crystal; space group; functional; result; expt.
C16H15NOS; No. 1; r²SCAN+rVV10 shifted to the HSE06 gap; "refractive index at long wavelengths 1.87; electronic permittivity 3.51; refractive index at 589 nm 1.97; birefringence at long wavelengths 0.483; birefringence at 589 nm 0.643; Abbe number 9.5"; -
CaCdO7P2; No. 2; r²SCAN shifted to the HSE06 gap; "refractive index at long wavelengths 1.68; electronic permittivity 2.83; refractive index at 589 nm 1.70; birefringence at long wavelengths 0.018; birefringence at 589 nm 0.018; Abbe number 71"; -
KSb3O4Br2; Amm2; r²SCAN shifted to the HSE06 gap; "refractive index at long wavelengths 2.25; electronic permittivity 5.07; refractive index at 589 nm 2.37; birefringence at long wavelengths 0.160; birefringence at 589 nm 0.183; Abbe number 13"; -
KNi2Se3; No. 166; r²SCAN shifted to the HSE06 gap; "refractive index at long wavelengths 3.37; electronic permittivity 11.3; refractive index at 589 nm 3.88; birefringence at long wavelengths 1.109; birefringence at 589 nm 1.628; onset of direct absorption at 1 per μm 1.07 eV"; -
GaGd3S6; No. 36; r²SCAN shifted to the HSE06 gap; "refractive index at long wavelengths 2.44; electronic permittivity 5.96; refractive index at 589 nm 2.58; birefringence at long wavelengths 0.053; birefringence at 589 nm 0.063; Abbe number 14"; -
Cl8MnTl2U; No. 10; r²SCAN+U+rVV10 shifted to the HSE06 gap; "refractive index at long wavelengths 1.84; electronic permittivity 3.40; refractive index at 589 nm 1.89; birefringence at long wavelengths 0.113; birefringence at 589 nm 0.131; onset of direct absorption at 1 per μm 3.33 eV"; -
H2O4RaSn2; No. 11; r²SCAN+rVV10 shifted to the HSE06 gap; "refractive index at long wavelengths 2.06; electronic permittivity 4.26; refractive index at 589 nm 2.18; birefringence at long wavelengths 0.165; birefringence at 589 nm 0.257; Abbe number 11"; -
aluminium monoselenide; No. 186; r²SCAN+rVV10 shifted to the HSE06 gap; "refractive index at long wavelengths 2.50; electronic permittivity 6.24; refractive index at 589 nm 2.68; birefringence at long wavelengths 0.128; birefringence at 589 nm 0.161; onset of direct absorption at 1 per μm 3.00 eV"; -
half-Heusler HfPdSn; -; r²SCAN shifted to the HSE06 gap; "refractive index at long wavelengths 4.08; electronic permittivity 16.7; refractive index at 589 nm 5.17; onset of direct absorption at 1 per μm 1.76 eV; theoretical onset above band gap 1.19 eV; onset of direct absorption at 10 per μm 1.86 eV"; -
TlAgCu2F8; I422; r²SCAN shifted to the HSE06 gap; "refractive index at long wavelengths 1.76; electronic permittivity 3.09; refractive index at 589 nm 1.87; birefringence at long wavelengths 0.033; birefringence at 589 nm 0.029; onset of direct absorption at 1 per μm 2.61 eV"; -
BaO6ReSc; No. 149; r²SCAN shifted to the HSE06 gap; "refractive index at long wavelengths 2.09; electronic permittivity 4.37; refractive index at 589 nm 2.18; birefringence at long wavelengths 0.046; birefringence at 589 nm 0.053; Abbe number 17"; -
C17H16BrNO3S; No. 2; r²SCAN+rVV10 shifted to the HSE06 gap; "refractive index at long wavelengths 1.77; electronic permittivity 3.15; refractive index at 589 nm 1.82; birefringence at long wavelengths 0.142; birefringence at 589 nm 0.159; Abbe number 24"; -
AgCdCl5K2; No. 36; r²SCAN+rVV10 shifted to the HSE06 gap; "refractive index at long wavelengths 1.76; electronic permittivity 3.08; refractive index at 589 nm 1.79; birefringence at long wavelengths 0.019; birefringence at 589 nm 0.023; Abbe number 36"; -
CsF6MoRb2; No. 14; r²SCAN+U shifted to the HSE06 gap; "refractive index at long wavelengths 1.51; electronic permittivity 2.28; refractive index at 589 nm 1.52; birefringence at long wavelengths 0.005; birefringence at 589 nm 0.005; Abbe number 65"; -
rhombohedral antimony(III) selenide; -; r²SCAN+rVV10 shifted to the HSE06 gap; "refractive index at long wavelengths 4.92; electronic permittivity 24.2; refractive index at 589 nm 5.51; birefringence at long wavelengths 0.313; birefringence at 589 nm 0.382; onset of direct absorption at 1 per μm 0.72 eV"; "Sb2Se3 (Pnma): electronic permittivity 13.7 (in the basal plane); Sb2Se3 (amorphous): refractive index 3.285 (at 1550 nm, ellipsometry)"
CeK2Na2O4; No. 12; r²SCAN shifted to the HSE06 gap; "refractive index at long wavelengths 1.77; electronic permittivity 3.14; refractive index at 589 nm 1.83; birefringence at long wavelengths 0.131; birefringence at 589 nm 0.153; Abbe number 18"; -
I2PbSbY; No. 156; r²SCAN shifted to the HSE06 gap + SOC; "refractive index at long wavelengths 3.01; electronic permittivity 9.08; refractive index at 589 nm 3.86; birefringence at long wavelengths 0.088; birefringence at 589 nm 0.469; onset of direct absorption at 1 per μm 1.87 eV"; -
As2BiHoO8; No. 119; r²SCAN shifted to the HSE06 gap; "refractive index at long wavelengths 1.94; electronic permittivity 3.75; refractive index at 589 nm 1.97; birefringence at long wavelengths 0.077; birefringence at 589 nm 0.075; Abbe number 34"; -
Tl2Cu(SeO3)2; C2/m; r²SCAN+rVV10 shifted to the HSE06 gap; "refractive index at long wavelengths 2.06; electronic permittivity 4.23; refractive index at 589 nm 2.14; birefringence at long wavelengths 0.160; birefringence at 589 nm 0.200; Abbe number 15"; -
Na2Ba6Cr2Ru2O17; P63/mmc; r²SCAN shifted to the HSE06 gap; "refractive index at long wavelengths 2.04; electronic permittivity 4.18; refractive index at 589 nm 2.15; birefringence at long wavelengths 0.104; birefringence at 589 nm 0.169; onset of direct absorption at 1 per μm 2.37 eV"; -
TlZnBr3; P1; r²SCAN+rVV10 shifted to the HSE06 gap; "refractive index at long wavelengths 2.01; electronic permittivity 4.05; refractive index at 589 nm 2.08; birefringence at long wavelengths 0.061; birefringence at 589 nm 0.071; Abbe number 22"; -
Co3Cu3O12Te2; No. 199; r²SCAN+U shifted to the HSE06 gap; "refractive index at long wavelengths 2.09; electronic permittivity 4.38; refractive index at 589 nm 2.19; Abbe number 10; onset of direct absorption at 1 per μm 2.86 eV; theoretical onset above band gap 0.25 eV"; -
AgF7Sr3; No. 63; r²SCAN shifted to the HSE06 gap; "refractive index at long wavelengths 1.50; electronic permittivity 2.25; refractive index at 589 nm 1.51; birefringence at long wavelengths 0.009; birefringence at 589 nm 0.009; Abbe number 72"; -
MgPa2S5; No. 55; r²SCAN shifted to the HSE06 gap; "refractive index at long wavelengths 3.93; electronic permittivity 15.4; refractive index at 589 nm 3.31; birefringence at long wavelengths 0.901; birefringence at 589 nm 0.593; onset of direct absorption at 1 per μm 0.67 eV"; -